First-principles data

amorphous phase of In-Ga-Zn-O with 4:1:1 cation stoichiometry, In atom (bonded to 5 O; to 6 O without the defect; 4.00 Å from the defect) at an O vacancy (charge +2; the missing O was bonded to 2 In and 1 Ga; nearest metals In at 2.1 Å, In at 2.2 Å, Ga at 2.2 Å, In at 3.2 Å and In at 3.9 Å)
functional: LAK on r2SCAN geometries
remark: such values missed their lab check, which had only other elements; a learned potential made the glass
quadrupole coupling C_Q of ¹¹⁵In: 151 MHz

InGaZnO4 quenched into the amorphous state at 3 K ps⁻¹, In atom (bonded to 6 O; 3.71 Å from the defect) at interstitial H (charge -1; as H on metal; nearest metals In at 1.9 Å, In at 2.0 Å, Ga at 2.7 Å, Ga at 2.8 Å and Zn at 3.0 Å)
functional: LAK on r2SCAN geometries
remark: such values missed their lab check, which had only other elements; a learned potential made the glass; usually not the lowest form at this charge
quadrupole coupling C_Q of ¹¹⁵In: -213 MHz

a-In-Ga-O (cation ratio In:Ga = 3:1), In atom (bonded to 5 O and 1 H; to 6 O without the defect; 2.25 Å from the defect) at an O vacancy holding two H (charge +2; as one H on metal and a hydroxyl; the missing O was bonded to 3 In; nearest metals In at 1.8 Å, In at 2.2 Å, In at 2.3 Å, In at 3.7 Å and In at 3.7 Å)
functional: LAK on r2SCAN geometries
remark: such values missed their lab check, which had only other elements; a learned potential made the glass; the sign means little, as η is near 1
quadrupole coupling C_Q of ¹¹⁵In: -139 MHz

amorphous phase of In-Ga-Zn-O with 3:1:1 cation stoichiometry, In atom (bonded to 5 O at 2.06 to 2.34 Å), defect-free, quenched sample 4
functional: HSE06 on r2SCAN geometries
remark: such values missed their lab check, which had only other elements; a learned potential made the glass
quadrupole coupling C_Q of ¹¹⁵In: 210 MHz

amorphous In2O3, In atom (neighbours O at 2.02, 2.10, 2.14 and 2.22 Å; H at 1.82 Å; nearest metal In at 3.23 Å; 1.82 Å from the defect) at interstitial H (charge -1; as H on metal; nearest metals In at 1.8 Å, In at 1.9 Å, In at 3.2 Å, In at 3.3 Å and In at 3.4 Å)
functional: HSE06 on r2SCAN geometries
remark: such values missed their lab check, which had only other elements; a learned potential made the glass; usually not the lowest form at this charge; includes a lasting rearrangement of the glass
quadrupole coupling C_Q of ¹¹⁵In: 294 MHz
field-gradient asymmetry η: 0.32

amorphous phase of In-Ga-Zn-O with 2:1:1 cation stoichiometry, In atom (bonded to 6 O at 2.09 to 2.40 Å), defect-free, quenched sample 3
functional: LAK on r2SCAN geometries
remark: such values missed their lab check, which had only other elements; a learned potential made the glass
quadrupole coupling C_Q of ¹¹⁵In: 244 MHz

amorphous In-Ga-Zn oxide (In:Ga:Zn = 4:2:3), In atom (bonded to 6 O at 2.18 to 2.27 Å), defect-free, quenched sample 6
functional: LAK on r2SCAN geometries
remark: such values missed their lab check, which had only other elements; a learned potential made the glass
quadrupole coupling C_Q of ¹¹⁵In: 114 MHz

a-In-Ga-O (cation ratio In:Ga = 2:1), In atom (bonded to 5 O; 2.16 Å from the defect) at an O vacancy (charge +2; the missing O was bonded to 3 In and 1 Ga; nearest metals Ga at 2.1 Å, In at 2.2 Å, In at 2.6 Å, In at 2.6 Å and Ga at 3.3 Å)
functional: r²SCAN
remark: such values missed their lab check, which had only other elements; a learned potential made the glass
quadrupole coupling C_Q of ¹¹⁵In: 208 MHz
field-gradient asymmetry η: 0.23

amorphous phase of In-Ga-Zn-O with 2:1:2 cation stoichiometry, In atom (bonded to 5 O; 2.54 Å from the defect) at an O vacancy (charge +2; the missing O was bonded to 3 In; nearest metals In at 2.5 Å, In at 2.5 Å, In at 2.5 Å, In at 3.3 Å and Zn at 3.4 Å)
functional: HSE06 on r2SCAN geometries
remark: such values missed their lab check, which had only other elements; a learned potential made the glass; includes a lasting rearrangement of the glass
quadrupole coupling C_Q of ¹¹⁵In: 210 MHz

amorphous In-Ga-Zn oxide (In:Ga:Zn = 1:3:6), In atom (bonded to 6 O at 2.08 to 2.27 Å), defect-free, quenched sample 2
functional: r2SCAN with semicore states
remark: such values missed their lab check, which had only other elements; a learned potential made the glass
quadrupole coupling C_Q of ¹¹⁵In: -215 MHz

a-In-Ga-O (cation ratio In:Ga = 1:1), In atom (neighbours O at 2.00, 2.05, 2.07 and 2.11 Å; nearest metal In at 3.16 Å; 2.55 Å from the defect) at interstitial H (charge +1; as a hydroxyl; nearest metals In at 2.6 Å, In at 2.7 Å, Ga at 2.8 Å, In at 2.8 Å and Ga at 2.9 Å)
functional: LAK on r2SCAN geometries
remark: such values missed their lab check, which had only other elements; a learned potential made the glass
quadrupole coupling C_Q of ¹¹⁵In: 297 MHz
field-gradient asymmetry η: 0.45

amorphous In-Ga-Zn oxide (In:Ga:Zn = 3:1:2), In atom (bonded to 6 O; 2.67 Å from the defect) at interstitial H (charge -1; as H on metal; nearest metals Zn at 1.8 Å, In at 1.9 Å, Zn at 2.5 Å, In at 2.7 Å and Ga at 3.3 Å)
functional: HSE06 on r2SCAN geometries
remark: such values missed their lab check, which had only other elements; a learned potential made the glass; usually not the lowest form at this charge; includes a lasting rearrangement of the glass
quadrupole coupling C_Q of ¹¹⁵In: 315 MHz

amorphous In-Ga-Zn oxide (In:Ga:Zn = 2:2:1), In atom (bonded to 5 O at 1.97 to 2.65 Å), defect-free, quenched sample 7
functional: r²SCAN
remark: such values missed their lab check, which had only other elements; a learned potential made the glass
quadrupole coupling C_Q of ¹¹⁵In: -356 MHz
field-gradient asymmetry η: 0.64

amorphous phase of In-Ga-Zn-O with 10:1:1 cation stoichiometry, In atom (bonded to 4 O; to 5 O without the defect; 3.33 Å from the defect) at interstitial H (charge -1; as a hydroxyl; nearest metals In at 2.6 Å, Ga at 2.7 Å, In at 2.7 Å, In at 3.1 Å and Zn at 3.2 Å)
functional: HSE06 on r2SCAN geometries
remark: such values missed their lab check, which had only other elements; a learned potential made the glass; metals trap two of the electrons, and in HSE06 such forms are almost never as stable as charge +1; includes a lasting rearrangement of the glass; the sign means little, as η is near 1
quadrupole coupling C_Q of ¹¹⁵In: -263 MHz

amorphous phase of In-Ga-Zn-O with 5:1:3 cation stoichiometry, In atom (bonded to 6 O at 2.12 to 2.51 Å), defect-free, quenched sample 2
functional: LAK on r2SCAN geometries
remark: such values missed their lab check, which had only other elements; a learned potential made the glass
quadrupole coupling C_Q of ¹¹⁵In: -103 MHz